Relaxed structures from a DFT study of the 180° domain wall on (10-10) in wurtzite Al0.741Zn0.130Ti0.130N

They can include metastable forms and reference structures, such as a clean host or a free molecule. Learned potentials proposed many of the starting structures, and made any amorphous part.

The alloy with the wall at one place (Al80N108Ti14Zn14), relaxed in r2SCAN+rVV10:
216
Lattice="10.0028 0 -0.001 0 9.4594 -0.009 -0.003 1.5548 24.6214" pbc="T T T"
N 2.712 2.333 0.909
N 7.759 2.384 0.907
N 2.742 8.526 0.927
Al 4.717 8.537 0.927
N 7.549 8.503 0.863
Al 4.637 2.324 0.954
Al 9.661 2.309 0.957
N 2.793 5.437 1.014
Al 4.655 5.436 0.971
Al 9.664 5.448 0.96
N 7.715 5.455 0.99
Zn 9.659 8.551 0.971
Ti 2.189 0.694 1.801
N 5.045 0.718 1.819
Zn 7.16 0.709 1.764
N 0.247 3.883 1.798
Al 2.139 3.904 1.829
N 5.251 3.853 1.835
Al 7.135 3.855 1.81
Al 2.14 6.965 1.844
N 0.295 0.788 1.886
N 0.279 6.905 1.899
N 5.228 6.989 1.872
Al 7.127 7.042 1.85
N 2.768 0.598 3.644
N 2.759 3.92 3.585
Al 4.619 3.892 3.637
N 7.739 3.933 3.604
Al 9.673 3.89 3.616
Al 4.604 6.936 3.637
N 7.723 0.629 3.737
Ti 4.674 0.708 3.651
Al 9.651 0.679 3.659
N 2.728 6.999 3.673
N 7.747 6.996 3.658
Al 9.664 6.975 3.654
N 0.001 2.289 4.453
N 5.265 8.512 4.536
Zn 2.039 2.342 4.604
N 5.276 2.324 4.566
Ti 7.347 2.284 4.569
N 0.231 5.422 4.57
Al 2.144 5.4 4.565
N 5.251 5.427 4.56
Al 7.145 5.448 4.557
Al 2.116 8.527 4.562
Al 7.196 8.522 4.567
N 0.224 8.565 4.564
N 2.782 5.323 6.311
N 2.81 8.662 6.309
Al 4.618 2.343 6.392
N 7.589 2.273 6.431
Zn 9.708 2.293 6.422
Al 4.626 5.379 6.367
N 7.722 5.396 6.357
Al 9.657 5.409 6.382
Ti 4.658 8.536 6.389
N 7.691 8.565 6.386
Al 9.647 8.55 6.387
N 2.764 2.259 6.474
N 0.266 0.567 7.319
Al 2.126 0.71 7.258
N 5.25 0.715 7.287
Al 7.181 0.683 7.262
Al 2.144 3.853 7.296
N 5.247 3.86 7.304
Al 7.13 3.868 7.302
N 0.269 3.957 7.341
Zn 2.104 6.925 7.305
N 5.27 6.947 7.305
N 0.075 6.992 7.285
Al 7.197 6.958 7.253
N 2.74 0.671 9.119
Ti 4.648 0.702 9.145
N 7.744 0.717 9.073
Al 9.702 0.7 9.078
N 2.794 3.767 9.059
N 7.737 3.829 9.081
Al 4.63 3.874 9.114
Al 9.662 3.87 9.098
Al 4.628 6.934 9.13
N 7.714 6.979 9.086
Al 9.676 6.952 9.103
N 2.819 7.111 9.145
N 0.225 2.267 9.869
Al 2.102 2.312 9.945
N 5.279 2.268 9.978
Al 7.234 2.303 9.998
Zn 2.185 5.423 9.989
N 5.296 5.414 9.975
Al 7.226 5.375 9.988
Al 2.096 8.539 9.973
N 5.318 8.548 10.016
N 0.13 8.564 10.026
Ti 7.293 8.572 10.008
N 0.006 5.424 10.058
N 2.379 2.174 11.777
Zn 0.255 2.275 11.896
Al 5.357 2.286 11.917
N 7.288 2.256 11.864
Al 0.347 5.382 11.895
Al 5.297 5.39 11.873
N 7.259 5.4 11.878
Al 0.297 8.57 11.922
N 2.234 8.552 11.868
Al 5.322 8.567 11.94
N 7.26 8.609 11.937
N 2.186 5.5 11.976
N 4.847 3.837 12.682
Al 2.837 6.979 12.748
Al 7.856 3.818 12.799
Zn 2.864 3.856 12.768
N 9.712 3.92 12.835
N 4.762 7.001 12.762
Ti 7.814 6.952 12.823
N 9.723 6.997 12.813
N 4.77 10.139 12.764
Ti 2.792 10.176 12.757
Al 7.881 10.215 12.828
N 9.733 10.044 12.856
N 7.198 10.246 14.545
Al 0.272 3.81 14.602
Zn 5.384 3.767 14.585
N 7.398 3.83 14.611
N 7.199 6.875 14.6
Al 0.337 7.012 14.631
N 2.253 7.045 14.581
Al 5.309 7.011 14.598
Al 0.323 10.128 14.629
N 2.239 10.159 14.647
Al 5.343 10.157 14.635
N 2.175 3.779 14.737
N 9.746 2.219 15.52
Al 7.843 2.26 15.487
Ti 2.754 5.39 15.491
Al 7.877 5.363 15.514
N 9.799 5.439 15.516
N 4.668 5.488 15.514
Al 2.833 8.59 15.534
N 4.735 8.568 15.49
Zn 7.872 8.606 15.494
N 9.885 8.559 15.534
Al 2.832 2.239 15.573
N 4.688 2.155 15.586
Al 5.309 2.212 17.323
Al 0.327 2.259 17.314
N 7.221 2.259 17.314
N 7.194 5.315 17.275
Al 0.332 5.367 17.321
Ti 5.295 5.401 17.335
Al 0.383 8.558 17.312
Al 5.288 8.579 17.32
N 2.228 2.229 17.375
N 2.271 5.379 17.384
N 2.286 8.572 17.352
N 7.159 8.625 17.369
N 9.701 3.82 18.115
Al 7.84 3.814 18.238
N 4.692 7.002 18.169
N 9.905 6.967 18.194
Ti 7.793 10.113 18.242
N 9.757 10.115 18.242
Al 2.819 3.775 18.281
N 4.74 3.773 18.259
Al 2.804 6.996 18.266
Zn 7.841 6.97 18.253
Al 2.837 10.138 18.271
N 4.744 10.132 18.279
Zn 0.363 3.773 20.03
N 7.233 3.797 20.046
N 2.379 3.797 20.066
Al 5.321 3.773 20.082
Ti 0.256 6.953 20.068
N 2.237 6.968 20.088
Zn 5.397 7.012 20.083
N 2.243 10.132 20.061
Al 5.296 10.111 20.096
N 7.218 10.126 20.109
Al 0.35 10.164 20.08
N 7.394 6.961 20.183
Al 7.848 5.358 20.926
Al 2.846 2.237 20.974
N 4.759 2.222 20.996
N 9.706 2.165 21.009
Al 7.848 2.25 20.989
N 4.722 5.31 21.003
Al 2.818 5.36 20.965
N 9.727 5.421 21.043
Al 7.846 8.55 20.961
Al 2.828 8.569 20.99
N 4.695 8.629 21.042
N 9.752 8.59 20.964
N 2.22 5.309 22.739
N 2.18 8.623 22.738
Al 0.334 2.219 22.775
N 2.244 2.226 22.789
Al 5.339 2.202 22.798
N 7.221 2.251 22.793
N 7.25 5.307 22.761
Al 0.34 5.362 22.816
Ti 5.294 5.374 22.795
Al 0.315 8.589 22.803
Al 5.332 8.598 22.781
N 7.249 8.616 22.758
Al 2.778 3.798 23.633
Al 2.807 10.105 23.643
N 9.724 10.137 23.589
N 4.734 3.768 23.702
Al 7.864 3.763 23.681
N 9.777 3.793 23.678
Zn 2.671 6.983 23.679
Ti 7.675 6.993 23.69
N 9.675 6.97 23.659
N 4.735 10.121 23.68
Al 7.854 10.163 23.683
N 5.109 6.995 23.755

The alloy with the wall at one place (Al80N108Ti14Zn14), relaxed in r2SCAN+rVV10:
216
Lattice="10.0028 0 0 0 9.4594 0 -0.0053 1.5314 24.6228" pbc="T T T"
N 2.71 2.332 0.907
N 7.758 2.383 0.906
N 2.741 8.526 0.927
Al 4.716 8.537 0.927
N 7.548 8.504 0.863
Al 4.636 2.324 0.953
Al 9.66 2.308 0.959
N 2.791 5.437 1.013
Al 4.654 5.436 0.969
Al 9.662 5.448 0.962
N 7.714 5.455 0.989
Zn 9.659 8.551 0.973
Ti 2.188 0.694 1.8
N 5.043 0.718 1.818
Zn 7.158 0.71 1.762
N 0.245 3.882 1.799
Al 2.136 3.904 1.826
N 5.25 3.854 1.832
Al 7.133 3.854 1.808
Al 2.137 6.965 1.841
Al 7.125 7.043 1.849
N 0.294 0.787 1.888
N 0.276 6.905 1.9
N 5.227 6.988 1.869
N 2.767 0.6 3.645
N 2.756 3.918 3.581
Al 4.618 3.893 3.634
N 7.736 3.933 3.602
Al 9.671 3.892 3.62
Al 4.601 6.935 3.633
N 7.72 0.632 3.736
Ti 4.675 0.712 3.652
Al 9.65 0.679 3.663
N 2.725 6.999 3.67
N 7.745 6.997 3.659
Al 9.663 6.977 3.659
N 9.994 2.289 4.457
N 5.265 8.51 4.525
Zn 2.03 2.341 4.597
N 5.283 2.33 4.559
Ti 7.356 2.286 4.569
N 0.229 5.424 4.571
Al 2.139 5.399 4.555
N 5.245 5.428 4.558
Al 7.135 5.449 4.551
Al 2.109 8.528 4.556
Al 7.193 8.523 4.563
N 0.22 8.566 4.571
N 2.786 5.318 6.299
N 7.717 5.388 6.346
N 2.812 8.653 6.3
N 7.602 2.269 6.441
Zn 9.704 2.276 6.443
Al 4.611 2.353 6.383
Al 4.628 5.379 6.377
Al 9.64 5.406 6.388
Ti 4.663 8.524 6.378
N 7.694 8.579 6.384
Al 9.646 8.558 6.409
N 2.772 2.263 6.464
Al 2.154 0.708 7.247
N 5.221 0.717 7.224
Al 7.181 0.683 7.237
Zn 2.155 6.936 7.233
N 0.271 0.567 7.32
Al 2.137 3.845 7.26
N 5.244 3.858 7.283
Al 7.16 3.868 7.284
N 0.237 3.951 7.31
N 5.288 6.947 7.278
Al 7.291 6.96 7.253
N 9.979 6.986 7.301
N 7.184 0.716 9.144
N 2.262 3.766 9.124
Al 0.351 6.947 9.139
Al 0.392 0.703 9.164
N 2.375 0.68 9.154
Ti 5.199 0.704 9.157
Al 0.367 3.846 9.168
N 7.254 3.846 9.164
Al 5.327 3.895 9.172
Al 5.316 6.939 9.171
N 7.276 6.984 9.164
N 2.193 7.085 9.181
N 9.726 2.244 9.917
Al 2.828 2.298 10.016
N 4.773 2.294 10.049
Al 7.889 2.317 10.037
Al 7.87 5.374 10.044
Al 2.799 8.539 10.028
Ti 7.827 8.577 10.04
Zn 2.828 5.425 10.075
N 4.883 5.431 10.065
N 9.736 5.412 10.072
N 4.764 8.526 10.074
N 9.73 8.582 10.078
N 2.354 2.179 11.806
N 7.285 2.252 11.827
Zn 0.327 2.272 11.867
Al 5.381 2.294 11.9
Al 0.363 5.375 11.881
Al 5.329 5.393 11.87
N 7.274 5.408 11.857
Al 0.336 8.568 11.909
N 2.251 8.55 11.859
Al 5.297 8.56 11.911
N 7.217 8.611 11.876
N 2.182 5.499 11.965
N 4.88 3.839 12.699
Al 7.853 3.812 12.801
Zn 2.889 3.869 12.788
N 9.716 3.912 12.822
Al 2.844 6.967 12.765
N 4.773 6.997 12.784
Ti 7.806 6.967 12.817
N 9.723 6.998 12.8
N 9.743 10.036 12.849
N 4.766 10.144 12.768
Ti 2.799 10.177 12.787
Al 7.881 10.21 12.811
N 7.202 10.242 14.531
Al 0.273 3.806 14.592
Zn 5.392 3.764 14.597
N 7.408 3.826 14.613
N 7.204 6.872 14.595
Al 0.333 7.009 14.624
N 2.251 7.043 14.587
Al 5.312 7.011 14.604
Al 0.317 10.123 14.625
Al 5.346 10.155 14.632
N 2.178 3.777 14.742
N 2.237 10.155 14.66
N 9.749 2.216 15.518
Al 7.847 2.254 15.483
Ti 2.755 5.388 15.498
Al 7.883 5.36 15.512
N 9.803 5.435 15.513
N 4.669 5.487 15.523
Al 2.836 8.585 15.542
N 4.738 8.568 15.495
Zn 7.874 8.605 15.492
N 9.884 8.554 15.534
Al 2.835 2.238 15.58
N 4.691 2.151 15.59
Al 5.312 2.208 17.326
Al 0.329 2.256 17.312
N 7.224 2.255 17.311
N 7.198 5.313 17.273
Al 0.333 5.364 17.32
Ti 5.298 5.399 17.34
Al 0.383 8.554 17.312
Al 5.29 8.578 17.323
N 2.23 2.227 17.378
N 2.272 5.377 17.388
N 2.286 8.569 17.356
N 7.161 8.623 17.367
N 9.703 3.817 18.114
Al 7.843 3.811 18.237
N 4.694 7.001 18.173
N 9.905 6.963 18.195
Ti 7.795 10.11 18.242
N 9.758 10.112 18.242
Al 2.821 3.772 18.283
N 4.742 3.77 18.261
Al 2.806 6.994 18.269
Zn 7.842 6.968 18.253
Al 2.838 10.136 18.274
N 4.746 10.13 18.282
Zn 0.364 3.771 20.03
N 7.235 3.795 20.045
N 2.38 3.795 20.067
Al 5.322 3.77 20.083
Ti 0.256 6.951 20.068
N 2.237 6.966 20.09
Zn 5.398 7.011 20.086
N 2.244 10.13 20.063
Al 5.297 10.109 20.098
N 7.22 10.124 20.108
Al 0.35 10.162 20.08
N 7.395 6.96 20.183
Al 7.849 5.356 20.925
Al 2.846 2.235 20.975
N 4.759 2.22 20.997
Al 7.849 2.249 20.989
N 9.707 2.163 21.01
N 4.723 5.307 21.003
Al 2.818 5.358 20.966
N 9.728 5.419 21.044
Al 7.846 8.548 20.962
Al 2.828 8.567 20.992
N 4.696 8.628 21.043
N 9.752 8.588 20.965
N 2.219 5.308 22.739
N 2.18 8.623 22.738
Al 0.334 2.218 22.775
N 2.244 2.224 22.789
Al 5.34 2.201 22.799
N 7.222 2.249 22.792
N 7.25 5.306 22.76
Al 0.339 5.361 22.816
Ti 5.294 5.373 22.795
Al 0.315 8.588 22.803
Al 5.332 8.597 22.782
N 7.249 8.615 22.758
Al 2.777 3.796 23.632
Al 2.807 10.104 23.643
N 9.723 10.136 23.591
N 4.734 3.766 23.702
Al 7.864 3.762 23.68
N 9.777 3.792 23.679
Zn 2.669 6.982 23.678
Ti 7.675 6.992 23.69
N 9.675 6.969 23.66
N 4.735 10.12 23.681
Al 7.854 10.162 23.683
N 5.109 6.994 23.754

The alloy with the wall at one place (Al80N108Ti14Zn14), relaxed in r2SCAN+rVV10:
216
Lattice="10.0028 0 0 0 9.4594 0 -0.0053 1.5314 24.6228" pbc="T T T"
N 2.723 2.334 0.912
N 7.77 2.385 0.91
N 2.753 8.527 0.931
Al 4.728 8.538 0.93
N 7.56 8.505 0.866
Al 4.648 2.325 0.958
Al 9.672 2.31 0.961
N 2.804 5.438 1.018
Al 4.666 5.438 0.974
Al 9.674 5.449 0.964
N 7.726 5.456 0.992
Zn 9.67 8.552 0.976
Ti 2.2 0.696 1.804
N 5.056 0.719 1.821
Zn 7.171 0.711 1.768
N 0.257 3.884 1.8
Al 2.149 3.906 1.832
N 5.262 3.855 1.838
Al 7.145 3.856 1.814
Al 2.151 6.967 1.847
N 0.305 0.789 1.889
N 0.289 6.906 1.901
N 5.239 6.99 1.874
Al 7.137 7.044 1.853
N 2.779 0.602 3.647
N 2.769 3.923 3.587
Al 4.629 3.896 3.639
N 7.749 3.937 3.608
Al 9.683 3.893 3.62
Al 4.614 6.939 3.638
N 7.733 0.632 3.74
Ti 4.685 0.711 3.654
Al 9.661 0.682 3.663
N 2.738 7.002 3.676
N 7.758 6.999 3.66
Al 9.675 6.978 3.658
N 0.012 2.292 4.455
N 5.275 8.514 4.537
Zn 2.05 2.346 4.61
N 5.286 2.328 4.567
Ti 7.358 2.288 4.573
N 0.241 5.425 4.572
Al 2.153 5.403 4.568
N 5.262 5.431 4.561
Al 7.156 5.452 4.562
Al 2.126 8.531 4.566
Al 7.206 8.524 4.57
N 0.235 8.568 4.566
N 2.791 5.326 6.312
N 2.821 8.67 6.311
Al 4.627 2.348 6.391
N 7.599 2.278 6.434
Zn 9.718 2.295 6.423
Al 4.635 5.385 6.366
N 7.731 5.402 6.361
Al 9.665 5.412 6.385
Ti 4.667 8.538 6.389
N 7.702 8.567 6.387
Al 9.656 8.556 6.39
N 2.774 2.265 6.48
N 0.274 0.572 7.324
Al 2.134 0.716 7.268
N 5.264 0.718 7.278
Al 7.197 0.685 7.263
Al 2.152 3.86 7.306
N 5.26 3.867 7.302
Al 7.145 3.874 7.309
N 0.274 3.958 7.342
Zn 2.111 6.927 7.308
N 0.081 6.997 7.283
N 5.283 6.95 7.313
Al 7.214 6.962 7.266
N 2.755 0.68 9.124
Ti 4.653 0.708 9.128
N 7.743 0.712 9.075
Al 9.723 0.706 9.088
N 2.796 3.786 9.067
N 7.739 3.84 9.093
Al 4.631 3.889 9.098
Al 9.679 3.865 9.101
Al 4.622 6.931 9.126
N 7.726 6.986 9.107
Al 9.7 6.965 9.102
N 2.814 7.107 9.138
N 0.272 2.268 9.891
Al 2.131 2.332 9.984
N 5.259 2.278 9.984
Al 7.188 2.309 10.012
N 0.087 5.429 10.046
Zn 2.139 5.43 10.045
N 5.282 5.419 10.014
Al 7.171 5.376 10.012
Al 2.129 8.538 10.003
N 0.202 8.571 10.034
Ti 7.244 8.58 10.018
N 5.295 8.554 10.058
N 2.801 2.211 11.746
N 7.626 2.245 11.791
Zn 9.656 2.295 11.823
Al 4.657 5.392 11.843
N 7.729 5.398 11.827
N 2.745 8.539 11.831
Al 4.68 2.299 11.856
Al 9.669 5.387 11.852
N 2.842 5.523 11.932
Al 4.638 8.56 11.89
N 7.783 8.647 11.867
Al 9.712 8.581 11.861
N 5.302 3.846 12.619
Al 7.194 3.795 12.74
Zn 2.146 3.875 12.693
N 0.16 6.999 12.744
Al 2.115 6.97 12.707
N 5.305 7.019 12.728
N 5.159 10.136 12.729
Al 7.113 10.226 12.731
N 0.117 3.918 12.814
Ti 7.251 6.966 12.776
N 0.323 10.061 12.782
Ti 2.223 10.176 12.751
Al 0.257 3.812 14.625
Zn 5.322 3.768 14.62
N 7.422 3.821 14.593
N 7.253 6.876 14.643
Al 0.298 7.005 14.642
N 2.237 7.039 14.609
Al 5.339 7.019 14.648
N 7.214 10.233 14.564
Al 0.34 10.125 14.673
N 2.288 10.153 14.695
Al 5.329 10.151 14.653
N 2.193 3.78 14.793
N 9.757 2.211 15.528
Al 7.859 2.254 15.46
Al 7.89 5.342 15.506
Ti 2.773 5.394 15.489
N 9.792 5.433 15.531
N 4.695 5.492 15.513
Al 2.847 8.57 15.541
N 4.741 8.563 15.504
Zn 7.877 8.612 15.496
N 9.877 8.562 15.535
Al 2.854 2.24 15.597
N 4.702 2.154 15.602
Al 5.332 2.209 17.336
Al 0.34 2.255 17.326
N 7.241 2.255 17.308
N 7.205 5.304 17.277
Al 0.348 5.364 17.326
Ti 5.312 5.397 17.345
Al 0.392 8.553 17.318
Al 5.301 8.577 17.338
N 2.239 2.224 17.391
N 2.287 5.378 17.389
N 2.295 8.565 17.359
N 7.169 8.621 17.379
N 9.715 3.817 18.12
Al 7.855 3.807 18.24
N 4.704 6.997 18.176
N 9.915 6.964 18.197
Ti 7.806 10.111 18.244
N 9.77 10.11 18.247
Al 2.831 3.774 18.287
N 4.753 3.769 18.265
Al 2.815 6.991 18.273
Zn 7.851 6.962 18.253
Al 2.847 10.133 18.279
N 4.756 10.131 18.285
Zn 0.376 3.771 20.036
N 7.246 3.794 20.048
N 2.392 3.796 20.072
Al 5.333 3.771 20.088
Ti 0.266 6.951 20.072
N 2.247 6.966 20.095
Zn 5.41 7.01 20.091
N 2.255 10.128 20.068
Al 5.308 10.109 20.103
N 7.23 10.125 20.111
Al 0.362 10.16 20.085
N 7.407 6.958 20.185
Al 7.86 5.355 20.929
Al 2.857 2.235 20.979
N 4.77 2.22 21.001
Al 7.86 2.248 20.993
N 9.718 2.162 21.014
N 4.734 5.308 21.007
Al 2.829 5.358 20.971
N 9.739 5.419 21.047
Al 7.857 8.548 20.964
Al 2.839 8.566 20.997
N 4.707 8.627 21.046
N 9.763 8.587 20.969
N 2.231 5.308 22.744
N 2.191 8.622 22.743
Al 0.345 2.218 22.779
N 2.256 2.225 22.794
Al 5.351 2.202 22.803
N 7.233 2.25 22.796
N 7.261 5.305 22.763
Al 0.35 5.361 22.82
Ti 5.305 5.373 22.8
Al 0.326 8.588 22.807
Al 5.343 8.597 22.786
N 7.26 8.615 22.761
Al 2.789 3.797 23.637
Al 2.817 10.104 23.648
N 9.735 10.136 23.593
N 4.745 3.767 23.706
Al 7.875 3.762 23.685
N 9.788 3.792 23.682
Zn 2.679 6.982 23.684
Ti 7.686 6.992 23.694
N 9.686 6.969 23.663
N 4.746 10.12 23.684
Al 7.865 10.162 23.686
N 5.122 6.995 23.759

The alloy with the wall at one place (Al80N108Ti14Zn14), relaxed in r2SCAN+rVV10:
216
Lattice="10.0028 0 0 0 9.4594 0 -0.0053 1.5314 24.6228" pbc="T T T"
N 2.72 2.334 0.911
N 7.769 2.385 0.914
N 2.75 8.527 0.932
Al 4.725 8.537 0.931
N 7.557 8.505 0.871
Al 4.646 2.325 0.956
Al 9.67 2.309 0.962
N 2.801 5.438 1.017
Al 4.664 5.437 0.974
Al 9.672 5.448 0.965
N 7.723 5.456 0.996
Zn 9.669 8.552 0.977
Ti 2.199 0.696 1.804
N 5.054 0.72 1.822
Zn 7.17 0.711 1.771
N 0.255 3.884 1.801
Al 2.147 3.906 1.832
N 5.26 3.854 1.839
Al 7.144 3.856 1.816
Al 2.149 6.966 1.847
N 0.304 0.789 1.89
N 0.288 6.905 1.902
N 5.237 6.989 1.875
Al 7.135 7.043 1.856
N 2.779 0.603 3.647
N 2.769 3.924 3.587
Al 4.629 3.896 3.64
N 7.749 3.936 3.61
Al 9.683 3.893 3.62
Al 4.613 6.94 3.639
N 7.734 0.633 3.743
Ti 4.684 0.712 3.654
Al 9.661 0.683 3.663
N 2.738 7.002 3.676
N 7.758 7 3.663
Al 9.675 6.979 3.659
N 0.014 2.292 4.456
N 5.275 8.515 4.538
Zn 2.051 2.346 4.609
N 5.286 2.329 4.569
Ti 7.357 2.289 4.576
N 0.241 5.425 4.573
Al 2.154 5.403 4.568
N 5.262 5.431 4.562
Al 7.157 5.453 4.564
Al 2.127 8.532 4.566
Al 7.207 8.525 4.572
N 0.235 8.569 4.566
N 2.793 5.327 6.311
N 2.823 8.672 6.31
Al 4.629 2.35 6.392
N 7.601 2.279 6.437
Zn 9.719 2.297 6.424
Al 4.637 5.387 6.367
N 7.733 5.403 6.364
Al 9.667 5.413 6.385
Ti 4.669 8.54 6.391
N 7.704 8.569 6.39
Al 9.659 8.559 6.39
N 2.777 2.267 6.478
N 0.277 0.574 7.325
Al 2.138 0.718 7.267
N 5.268 0.72 7.282
Al 7.201 0.686 7.268
Al 2.154 3.861 7.305
N 5.263 3.869 7.303
Al 7.148 3.876 7.312
N 0.276 3.959 7.343
Zn 2.116 6.929 7.308
N 0.085 6.999 7.282
N 5.286 6.952 7.315
Al 7.217 6.964 7.267
N 2.762 0.685 9.121
Ti 4.658 0.708 9.129
N 7.749 0.714 9.082
Al 9.729 0.709 9.089
N 2.799 3.788 9.063
N 7.742 3.842 9.099
Al 4.633 3.891 9.098
Al 9.681 3.867 9.102
Al 4.627 6.933 9.128
N 7.73 6.989 9.107
Al 9.705 6.969 9.099
N 2.82 7.113 9.136
N 0.279 2.271 9.894
Al 2.14 2.337 9.989
N 5.261 2.279 9.987
Al 7.19 2.311 10.018
N 0.086 5.433 10.044
Zn 2.141 5.433 10.043
N 5.288 5.42 10.017
Al 7.178 5.38 10.018
Al 2.14 8.543 10.005
N 0.211 8.574 10.033
Ti 7.254 8.58 10.023
N 5.306 8.555 10.066
N 2.812 2.211 11.749
N 7.61 2.249 11.802
Zn 9.65 2.295 11.814
Al 4.65 5.389 11.835
N 7.726 5.414 11.838
N 2.755 8.562 11.828
Al 4.701 2.296 11.857
Al 9.682 5.399 11.851
N 2.832 5.514 11.916
Al 4.655 8.574 11.893
N 7.793 8.623 11.874
Al 9.737 8.569 11.86
N 5.308 3.851 12.644
Zn 2.098 3.881 12.729
Al 2.138 6.97 12.726
Al 7.178 3.801 12.757
N 0.113 3.92 12.82
N 0.22 7 12.758
N 5.29 7.017 12.766
Ti 7.22 6.974 12.795
N 0.318 10.06 12.804
N 5.214 10.139 12.764
Ti 2.196 10.189 12.753
Al 7.134 10.22 12.774
Zn 4.662 3.786 14.534
N 2.737 7.049 14.531
N 7.8 10.237 14.495
N 7.733 3.821 14.592
Al 9.65 3.807 14.584
N 7.816 6.859 14.578
Al 4.635 7.044 14.584
Al 9.711 6.983 14.598
Al 4.663 10.15 14.615
Al 9.655 10.139 14.595
N 2.753 10.166 14.623
N 2.671 3.782 14.704
Al 7.149 2.246 15.438
Zn 7.162 8.595 15.397
N 0.225 2.231 15.478
Al 2.135 2.237 15.518
N 5.269 2.163 15.515
N 0.285 5.403 15.473
Ti 2.254 5.38 15.461
Al 7.132 5.352 15.451
N 5.201 5.517 15.466
N 0.258 8.561 15.46
Al 2.199 8.581 15.481
N 5.076 8.577 15.477
N 7.185 5.298 17.328
Al 0.345 8.551 17.339
Al 5.291 8.578 17.332
N 2.234 2.216 17.399
Al 5.316 2.199 17.36
Al 0.308 2.252 17.365
N 7.262 2.253 17.36
Al 0.345 5.357 17.366
N 2.313 5.364 17.417
Ti 5.275 5.412 17.363
N 2.26 8.563 17.373
N 7.192 8.616 17.398
N 9.701 3.821 18.127
N 4.683 7.021 18.18
N 9.884 6.955 18.187
N 4.747 3.745 18.266
Al 2.845 3.756 18.28
Al 7.848 3.811 18.252
Al 2.808 6.999 18.265
Zn 7.833 6.952 18.258
Al 2.839 10.124 18.262
N 4.741 10.124 18.281
Ti 7.799 10.108 18.258
N 9.758 10.108 18.252
Zn 0.377 3.768 20.048
N 2.387 3.788 20.068
Al 5.329 3.764 20.086
N 7.241 3.791 20.062
Ti 0.253 6.947 20.072
N 2.231 6.964 20.092
Zn 5.401 7.011 20.088
N 2.251 10.124 20.064
Al 5.298 10.104 20.104
N 7.219 10.12 20.127
Al 0.361 10.155 20.092
N 7.398 6.956 20.195
Al 7.85 5.352 20.936
Al 2.853 2.229 20.977
N 4.765 2.216 21.004
Al 7.853 2.244 20.999
N 9.713 2.158 21.015
N 4.727 5.304 21.003
Al 2.821 5.354 20.964
Al 7.846 8.545 20.971
Al 2.83 8.562 20.995
N 4.697 8.623 21.049
N 9.755 8.582 20.971
N 9.732 5.418 21.05
N 2.226 5.306 22.741
N 2.184 8.62 22.744
Al 0.342 2.215 22.781
N 2.251 2.222 22.794
Al 5.347 2.199 22.804
N 7.229 2.247 22.802
N 7.254 5.303 22.769
Al 0.347 5.36 22.822
Ti 5.298 5.372 22.796
Al 0.32 8.585 22.809
Al 5.337 8.595 22.786
N 7.254 8.612 22.768
Al 2.786 3.795 23.634
Al 2.813 10.101 23.648
N 9.729 10.133 23.595
N 4.741 3.766 23.705
Al 7.87 3.76 23.688
N 9.783 3.79 23.683
Zn 2.679 6.979 23.682
Ti 7.68 6.989 23.697
N 9.681 6.967 23.665
N 4.741 10.118 23.686
Al 7.86 10.16 23.69
N 5.115 6.992 23.759
